Mo₃ReS₄Se₄ (P3m1), -1% (0001) biaxial strain; GFN1-xTB (tight binding) (remark: doubtful: it relaxed to a cell whose proportions differ from the given one's by over 8%); density of states N(E) averaged over approximately E_F ± 0.4 eV: 0.284 states/eV per atom; ΔE vs. the undeformed cell: 2.121 meV per atom; avg. in-plane stress (+ = tension): -1.605 GPa
HfTi₅N₆ (P1̄), +2.4% (100) biaxial strain; r2SCAN meta-GGA; density of states N(E) averaged over approximately E_F ± 0.4 eV: 0.402 states/eV per atom; ΔE vs. the undeformed cell: 21.10 meV per atom; avg. in-plane stress (+ = tension): 13.29 GPa
Zr₄Co₇Ge₆ (Im3̄m), -0.5% uniaxial deformation along [001]; revPBE; density of states N(E) averaged over approximately E_F ± 0.4 eV: 0.549 states/eV per atom; ΔE vs. the undeformed cell: 0.243 meV per atom; σ_uniaxial (tensile > 0): -1.079 GPa
NbRh6Ge6 (P6/mmm); RPBE; density of states N(E) averaged over approximately E_F ± 0.4 eV: 0.470 states/eV per atom
TaMo₂C₃ (P6̄m2); r2SCAN meta-GGA; density of states N(E) averaged over approximately E_F ± 0.4 eV: 0.378 states/eV per atom
NbSn₂ (Fddd), +2.4% uniaxial deformation along [001]; DFT (PBEsol); density of states N(E) averaged over approximately E_F ± 0.4 eV: 0.538 states/eV per atom; ΔE vs. the undeformed cell: 6.254 meV per atom; σ_uniaxial (tensile > 0): 3.694 GPa
TaVSi4 (P2), +2% biaxial strain in the (100) plane; DFT-LDA; density of states N(E) averaged over approximately E_F ± 0.4 eV: 0.402 states/eV per atom; avg. in-plane stress (+ = tension): 9.018 GPa
MnFeGa₄O₈ (F4̄3m), -1.2% uniaxial deformation along [110]; DFT (PBEsol) (remark: not the ground state; doubtful); density of states N(E) averaged over approximately E_F ± 0.4 eV: 0.207 states/eV per atom; spin polarisation of the electronic states near the Fermi level: -95.53 %